DFT results

Formula & Symmetry & System & Functional & Calculated energy band gap [eV] \\
\hline
zirconium platinum sulfide (ZrPtS$_{4}$) & P2/m, No. 10 & - & HSE06+D3 & 1.5 \\
SbBr$_{3}$ & P$\bar{3}$1m, No. 162 & - & HSE06 hybrid DFT & 2.8 \\
ZnInGeAs3 & Cm & +3% biaxial strain in the (001) plane, other dimensions held & DFT (PBEsol) & 0.0 \\
SrCO$_{3}$ & R32, No. 155 & - & RS-DDH & 8.3 \\
C31H19N3 & Cc & at 3 GPa & SCC-DFTB+LJ (tight binding) & 2.7 \\
Sc2TaMn3 & P4/mmm & - & DFT (PBEsol) & 0.0 \\
Mg$_{6}$NAsBi$_{2}$ & Fm$\bar{3}$m, No. 225 & - & DFT (PBEsol) & 0.2 \\
BaCa$_{2}$ScO$_{4}$F & I4/mcm, No. 140 & - & HSE06 hybrid DFT & 5.7 \\
YLuGe$_{2}$O$_{7}$ & C2, No. 5 & - & HSE06 hybrid DFT & 5.7 \\
scandium bismuth sulfide (ScBi$_{2}$S$_{4}$) & R$\bar{3}$m, No. 166 & - & HSE06 hybrid DFT & 0.0 \\
magnesium yttrium nickel silicide (MgY$_{2}$Ni$_{4}$Si$_{3}$) & P$\bar{4}$m2, No. 115 & - & DFT-LDA & 0.0 \\
titanium chromium sulfide (TiCr$_{2}$S$_{6}$) & C2/m, No. 12 & uniaxially strained by -1.5% along [010] & HSE06 hybrid DFT & 0.0 \\
BaSrCrSnO6 & F-43m & - & r²SCAN+SOC & 0.0 \\
tantalum molybdenum oxide (Ta$_{2}$MoO$_{6}$) & P$\bar{3}$1m, No. 162 & - & DFT (PBEsol) & 0.0 \\
LiLuO2 & I41/amd & +1.5% biaxial strain in the (110) plane, other dimensions held & r²SCANh & 5.4 \\
tungsten niobium aluminum nitride (W$_{3}$NbAl$_{2}$N$_{2}$) & P3m1, No. 156 & - & DFT (PBEsol) & 0.0 \\
sodium calcium antimonide (NaCaSb) & F$\bar{4}$3m, No. 216 & - & DFT-LDA & 1.6 \\
intermetallic TiCoNiAl & F$\bar{4}$3m, No. 216 & - & PBEsol+SOC & 0.0 \\
ordered GeSe$_{0.5}$Te$_{0.5}$ & Pmn2$_{1}$, No. 31 & - & GW (G0W0 from HSE06) & 0.8 \\
Cs$_{2}$Ca$_{2}$PAs & P4mm, No. 99 & - & r2SCAN meta-GGA & 1.9 \\
Pb$_{4}$H$_{6}$Cl$_{10}$Si$_{4}$ & P$\bar{1}$, No. 2 & at a pressure of 3 GPa & rVV10 & 1.4 \\
gold indium gallium sulfide (Au$_{2}$InGaS$_{4}$) & I$\bar{4}$2m, No. 121 & - & DFT-LDA & 0.0 \\
rubidium tantalum chloride (RbTaCl$_{6}$) & R$\bar{3}$m, No. 166 & - & DFT (PBEsol) & 2.5 \\
BaCaTa2O6 & P4/mmm & - & r2SCAN meta-GGA & 0.0 \\